First-principles data

Within PBEsol ΔSCF on r2SCAN geometries, gallium replacing tin next to niobium replacing tin in cassiterite (tin dioxide) (charge 0, atom: Nb with 6 O at 1.92 to 2.08 Å, part of the defect) (remark: such values missed their lab check, which had only other elements; less sure, as charge may have moved towards the hole) is found to have a ΔEB(Nb 3d) relative to Nb_Sn (q = +1) of -0.52 eV.